Q: What does rVV10 give for C₃Br₃N₃ in C2/c?
A: The density ρ is 3.182 g/cm3, the average nearest-neighbor distance ⟨d_NN⟩ is 1.526 Å, the unit-cell edge length a is 13.07 Å, the lattice constant b is 7.515 Å, the unit cell dimension c is 7.737 Å and the β (conventional cell) is 119.2 °.
As measured, C3Br3N3 (Pmmn) has a density of 2.015 g/cm³ (293 K).

Task: estimate the HSE06 hybrid DFT result for La₂ScAlO₆ in I4/m.
Answer: density ρ 6.195 g/cm3, average nearest-neighbor distance ⟨d_NN⟩ 2.033 Å, unit-cell edge length a 5.514 Å, unit cell dimension c 7.859 Å and average of the 6 shortest interatomic distances from the Sc site 2.067 Å

Q: What does r2SCAN meta-GGA give for BaRa₂Sc₃Si₃H₃ in R3?
A: The density ρ is 4.427 g/cm3, the average nearest-neighbor distance ⟨d_NN⟩ is 2.354 Å, the unit-cell edge length a is 8.039 Å, the unit cell dimension c is 16.32 Å and the average distance from the Sc site to its first coordination shell is 1.987 Å.

Task: estimate the r2SCAN meta-GGA result for C15 ScNi₂ (-1% [001] uniaxial strain).
Answer: density ρ 6.734 g/cm3, average nearest-neighbor distance ⟨d_NN⟩ 2.548 Å, smallest first-neighbour distance of scandium 2.818 Å, maximum first-shell bond length around scandium 2.963 Å and average transverse strain 0.365 %

Q: What does r2SCAN meta-GGA give for PbGe3 in I-42d?
A: The density ρ is 6.552 g/cm3, the average nearest-neighbor distance ⟨d_NN⟩ is 2.541 Å, the unit-cell edge length a is 6.018 Å, the unit cell dimension c is 11.90 Å and the average of the 4 shortest interatomic distances from the Pb site is 2.724 Å.

Task: estimate the HSE06 hybrid DFT result for Hg2GeS4 in I-42m.
Answer: density ρ 5.559 g/cm3, average nearest-neighbor distance ⟨d_NN⟩ 2.317 Å, unit-cell edge length a 5.940 Å, unit cell dimension c 10.19 Å and average of the 3 shortest interatomic distances from the S site 2.449 Å

Task: estimate the r2SCAN meta-GGA result for ZrPt2Cu in I4/mmm.
Answer: density ρ 14.42 g/cm3, average nearest-neighbor distance ⟨d_NN⟩ 2.799 Å, unit-cell edge length a 4.006 Å, unit cell dimension c 7.821 Å and average of the 12 shortest interatomic distances from the Pt site 2.810 Å

Q: What does DFT (PBEsol) give for CsAgSe in Cmcm?
A: The density ρ is 4.563 g/cm3, the average nearest-neighbor distance ⟨d_NN⟩ is 2.826 Å, the unit-cell edge length a is 5.283 Å, the lattice constant b is 15.94 Å, the unit cell dimension c is 5.527 Å and the average of the 4 shortest interatomic distances from the Ag site is 2.614 Å.

Task: estimate the DFT (PBEsol) result for CoFe₈Pd₃ in P2/m.
Answer: density ρ 9.326 g/cm3, average nearest-neighbor distance ⟨d_NN⟩ 2.537 Å, unit-cell edge length a 5.137 Å, lattice constant b 3.691 Å, unit cell dimension c 8.102 Å and β (conventional cell) 107.0 °

Task: estimate the DFT (PBEsol) result for Ag4Mg5Ga in P4/mmm.
Answer: density ρ 5.768 g/cm3, average nearest-neighbor distance ⟨d_NN⟩ 2.848 Å and average of the 14 shortest interatomic distances from the Ga site 3.109 Å

Q: What does r²SCAN+rVV10 give for GeTi4S7Se3 in P3m1?
A: The density ρ is 3.957 g/cm3, the average nearest-neighbor distance ⟨d_NN⟩ is 2.446 Å, the unit-cell edge length a is 3.458 Å, the unit cell dimension c is 29.41 Å and the average of the 6 shortest interatomic distances from the Ti site is 2.457 Å.

Task: estimate the r2SCAN meta-GGA result for Y₃ScO₆ in R3.
Answer: density ρ 4.924 g/cm3, average nearest-neighbor distance ⟨d_NN⟩ 2.166 Å, unit-cell edge length a 5.673 Å, unit cell dimension c 14.80 Å and average of the 6 shortest interatomic distances from the Sc site 2.148 Å

Task: estimate the r2SCAN meta-GGA result for CdF2 in Pnma.
Answer: density ρ 6.899 g/cm3, average nearest-neighbor distance ⟨d_NN⟩ 2.282 Å, unit-cell edge length a 5.850 Å, lattice constant b 3.561 Å, unit cell dimension c 6.951 Å and average of the 7 shortest interatomic distances from the Cd site 2.326 Å
As measured, CdF2 (Fm-3m) has a density of 6.382 g/cm³ (293 K).

Q: What does DFT (PBEsol) give for Ni2Pt in P-3m1?
A: The density ρ is 14.09 g/cm3, the average nearest-neighbor distance ⟨d_NN⟩ is 2.486 Å, the unit-cell edge length a is 2.625 Å, the unit cell dimension c is 6.172 Å and the average of the 12 shortest interatomic distances from the Ni site is 2.573 Å.

Task: estimate the DFT (PBEsol) result for Ti₂W₂C₃ in R3m.
Answer: density ρ 10.68 g/cm3, average nearest-neighbor distance ⟨d_NN⟩ 2.113 Å, unit-cell edge length a 3.022 Å, unit cell dimension c 29.47 Å and average distance from the W site to its first coordination shell 2.131 Å

Q: What does r2SCAN meta-GGA give for RuCu₃Al₆ in P3m1?
A: The density ρ is 5.074 g/cm3, the average nearest-neighbor distance ⟨d_NN⟩ is 2.475 Å, the unit-cell edge length a is 4.124 Å, the unit cell dimension c is 10.08 Å and the average of the 11 shortest interatomic distances from the Ru site is 2.601 Å.

Q: What does HSE06+D3 give for Si₂H₈NO₂P in P2₁/c?
A: The density ρ is 1.408 g/cm3, the average nearest-neighbor distance ⟨d_NN⟩ is 1.363 Å, the unit-cell edge length a is 6.306 Å, the lattice constant b is 6.740 Å, the unit cell dimension c is 15.73 Å and the β (conventional cell) is 94.96 °.

Task: estimate the r²SCAN+D3(BJ) result for C₁₈H₁₆O₂ in P2₁/c.
Answer: density ρ 1.394 g/cm3, average nearest-neighbor distance ⟨d_NN⟩ 1.168 Å, unit-cell edge length a 11.84 Å, lattice constant b 7.610 Å, unit cell dimension c 7.296 Å and β (conventional cell) 106.6 °

Task: estimate the DFT (PBEsol) result for CuInSn₆ in R3̄.
Answer: density ρ 7.304 g/cm3, average nearest-neighbor distance ⟨d_NN⟩ 2.686 Å, unit-cell edge length a 6.816 Å, unit cell dimension c 15.10 Å and average of the 6 shortest interatomic distances from the In site 3.027 Å

Task: estimate the r2SCAN meta-GGA result for Ga₃AlBAs₅ in R3m.
Answer: density ρ 4.912 g/cm3, average nearest-neighbor distance ⟨d_NN⟩ 2.337 Å, unit-cell edge length a 3.897 Å, unit cell dimension c 47.92 Å and average distance from the As site to its first coordination shell 2.387 Å

Task: estimate the DFT (PBEsol) result for Nb3Cr5 in Im-3m.
Answer: density ρ 8.236 g/cm3, average nearest-neighbor distance ⟨d_NN⟩ 2.603 Å, unit-cell edge length a 6.011 Å and average of the 8 shortest interatomic distances from the Nb site 2.603 Å

Q: What does HSE06 hybrid DFT give for Zn₂BeCd₃Se₆ in P3m1?
A: The density ρ is 5.274 g/cm3, the average nearest-neighbor distance ⟨d_NN⟩ is 2.481 Å, the unit-cell edge length a is 4.109 Å, the unit cell dimension c is 20.48 Å and the average of the 4 shortest interatomic distances from the Zn site is 2.490 Å.

Q: What does r2SCAN meta-GGA give for Sr2MgHg3 in Cm?
A: The density ρ is 7.762 g/cm3, the average nearest-neighbor distance ⟨d_NN⟩ is 3.058 Å, the unit-cell edge length a is 11.63 Å, the lattice constant b is 5.032 Å, the unit cell dimension c is 7.967 Å and the β (conventional cell) is 132.7 °.

Task: estimate the DFT (PBEsol) result for ZnAl2O4 in P-42m.
Answer: density ρ 3.717 g/cm3, average nearest-neighbor distance ⟨d_NN⟩ 1.809 Å, unit-cell edge length a 4.254 Å, unit cell dimension c 4.526 Å and average of the 4 shortest interatomic distances from the Zn site 1.972 Å
In the lab, ZnAl2O4 (Fd-3m) shows a density of 4.58 g/cm³ (293 K).

Task: estimate the DFT (PBEsol) result for VCu2 in Cmcm.
Answer: density ρ 8.182 g/cm3, average nearest-neighbor distance ⟨d_NN⟩ 2.513 Å, unit-cell edge length a 7.608 Å, lattice constant b 4.532 Å, unit cell dimension c 4.192 Å and average of the 10 shortest interatomic distances from the Cu site 2.564 Å

Q: What does r2SCAN meta-GGA give for Sc₂Ru₄GaZn in P4/mmm?
A: The density ρ is 8.804 g/cm3, the average nearest-neighbor distance ⟨d_NN⟩ is 2.674 Å, the unit-cell edge length a is 4.377 Å, the unit cell dimension c is 6.196 Å and the average of the 8 shortest interatomic distances from the Zn site is 2.696 Å.

Task: estimate the r2SCAN meta-GGA result for InAlN₂ in Pmc2₁.
Answer: density ρ 5.519 g/cm3, average nearest-neighbor distance ⟨d_NN⟩ 1.956 Å, unit-cell edge length a 3.294 Å, lattice constant b 5.773 Å, unit cell dimension c 5.374 Å and average of the 4 shortest interatomic distances from the Al site 1.906 Å

Q: What does r2SCAN meta-GGA give for Cu₂HgZrS₂Te₂ in C2?
A: The density ρ is 6.017 g/cm3, the average nearest-neighbor distance ⟨d_NN⟩ is 2.436 Å, the unit-cell edge length a is 13.19 Å, the lattice constant b is 5.847 Å, the unit cell dimension c is 5.881 Å and the β (conventional cell) is 116.0 °.

Q: What does r2SCAN meta-GGA give for LaNb₂Si₂C in P4/mmm?
A: The density ρ is 6.127 g/cm3, the average nearest-neighbor distance ⟨d_NN⟩ is 2.362 Å, the unit-cell edge length a is 4.313 Å, the unit cell dimension c is 5.725 Å and the average of the 2 shortest interatomic distances from the Nb site is 2.156 Å.

Task: estimate the r2SCAN meta-GGA result for Hf₂RhPd₃ in P4mm.
Answer: density ρ 12.97 g/cm3, average nearest-neighbor distance ⟨d_NN⟩ 2.751 Å, unit-cell edge length a 3.352 Å, unit cell dimension c 8.878 Å and average of the 10 shortest interatomic distances from the Pd site 2.838 Å

Task: estimate the HSE06 hybrid DFT result for CsNaZn₂P₂ in P4mm.
Answer: density ρ 3.898 g/cm3, average nearest-neighbor distance ⟨d_NN⟩ 2.742 Å, unit-cell edge length a 4.129 Å, unit cell dimension c 8.710 Å and average of the 4 shortest interatomic distances from the Zn site 2.517 Å

Q: What does r2SCAN meta-GGA give for TaNb₂W₅ in Cmmm?
A: The density ρ is 16.10 g/cm3, the average nearest-neighbor distance ⟨d_NN⟩ is 2.776 Å, the unit-cell edge length a is 6.418 Å, the lattice constant b is 12.86 Å and the unit cell dimension c is 6.427 Å.